attack of F⁻(aq) that cleaves the Zr–O linkage in ZrF₃–OSi(OH)₃ (a molecular model of zirconium silicate), with 3 extra explicit water molecules and 1 M etchant, route where the new group first attaches to the metal by ωB97M-V/SMD//B3LYP-D4 (remark: this method missed its lab check; no saddle was found, so a constrained structure stands in for it; includes the metal's uptake of water; the metal may hold too few waters; forms with a further bridge, which can be much lower, were left out) -> ΔG(TS3, Zr–O cleavage) vs. separated reactants at 25 °C -56.5 kJ/mol
the aqueous cleavage of the Si-Ge bond of SiH2(GeH3)-GeH3 (a cluster model of SiGe) by HF, 6 further explicit waters, etchant at 1 mol/L, associative path by PBE0-D3(BJ)/SMD//B3LYP-D4 (remark: this method missed its lab check; in ωB97M-V/SMD it lies below a neighboring minimum, so is no barrier from that side) -> Gibbs energy ΔG of transition state 3 (hydrogen transfer step) with respect to infinitely separated reactants at 25 °C 93.9 kJ/mol